supported Fe_6 cluster on NH2- and NH-covered β-Si3N4(10-10) (4.5 and 4.5 per nm², respectively), most stable configuration found, no reaction with the surface; HSE06+D3(BJ)//r2SCAN+rVV10 (remark: the same calculation in r2SCAN+rVV10 missed its lab check; the program warned about an electronic state); cohesive energy per atom of the adsorbed cluster, including its bonding to the surface, vs. free atoms (positive = bound) 2.09 eV